We ran r2SCAN+D3(BJ) on AgPSe in No. 62 (biaxial ε∥ = +1.6%, (001) plane) and found that its average DOS within approximately ±0.4 eV of the Fermi level is 0.135 states/eV per atom.
We ran HSE06 on Y10CdAg in No. 47 (remark: doubtful: it includes the strain energy of another functional's geometry) and found that its total energy with respect to the I4/mmm-ordered phase is -0.908 meV per atom.
We ran SOGGA on Ru6CoNi3 in No. 99 and found that its magnetization M is 0.12 μB per atom.
We ran r2SCAN+rVV10 on C22H10Cl4N2 in No. 2 and found that its electron effective mass m* is 1.97 m0.